[HSE06 hybrid DFT] V₂O₅ (space group Pmmn, orthorhombic), on the lattice of Ta2O5: computed energy gap = 2.3 eV [observed: unstrained V2O5 (Pmmn): band gap = 2.23 eV]
[r2SCAN meta-GGA] Ta₂Mn₂Ir₃Rh (space group Fmmm, orthorhombic) (remark: without LO-TO splitting): top zone-centre optical mode = 246 cm⁻¹
[r2SCAN+rVV10] La2NiZn (space group Fm-3m): atomic volume = 24 Å^3/atom
[DFT (PBEsol)] Cs₂ZrBr₅I (space group I4mm, tetragonal), -0.8% biaxial strain in the (100) plane (remark: without LO-TO splitting): top zone-centre optical mode = 226 cm⁻¹
[r2SCAN meta-GGA] TiPtZn (space group P4/nmm, tetragonal): atomic volume = 16 Å^3/atom
[SevenNet-l3i5 (machine-learned potential)] Sr₂Au (space group I4/mmm, tetragonal) (remark: without LO-TO splitting): top zone-centre optical mode = 113 cm⁻¹
[DFT (PBEsol)] Be2Mg2Se3Te (space group R3m), +2% uniaxial strain along [1-100] (remark: doubtful): direction-averaged optical dielectric constant = 5.908, long-wavelength index of refraction (isotropic average) = 2.431
[r2SCAN meta-GGA] Ag₂P₂O₇ (space group C2/m, monoclinic), +3.38% shear strain between [001] and [010]: lowest q = 0 optical phonon frequency ν_opt (minus sign if imaginary) = 56.27 cm⁻¹
[AM05] PdSnTe (space group F-43m): bulk modulus B0 = 86 GPa
[DFT (PBEsol)] NbS (space group P-6m2, hexagonal) (remark: without LO-TO splitting): top zone-centre optical mode = 375 cm⁻¹
[DFT (PBEsol)] Al5AsSb4 (space group Imm2) (remark: without LO-TO splitting): top zone-centre optical mode = 337 cm⁻¹
[SG4] Rb3AuBr2 (space group Immm): hole effective mass (harmonic mean over directions) = 1.994 m_0
[SevenNet-0+D3(BJ) (machine-learned potential)] ZnTiF₆ (space group Fm-3m, cubic): shear modulus (VRH average) = 30.95 GPa, polycrystalline Young's modulus (Hill) = 82.64 GPa, c11 = 163.2 GPa, c12 = 43.69 GPa, c44 = 19.27 GPa, Poisson's ratio νH in the Hill approximation = 0.335
[r2SCAN-L] Mg₂TeH₂ (space group I4/mmm, tetragonal): atomic volume = 14 Å^3/atom
[r2SCAN+D3(BJ)-ATM] Sr₂ZnO₃ (space group Pnma, orthorhombic): atomic volume = 14 Å^3/atom
[DFT (PBEsol)] LaCu2InO4 (space group P-3m1): hole effective mass (harmonic mean over directions) = 1.892 m_0, shear modulus (VRH average) = 23.17 GPa, polycrystalline Young's modulus (Hill) = 65.05 GPa, c11 = 141.8 GPa, c12 = 77.94 GPa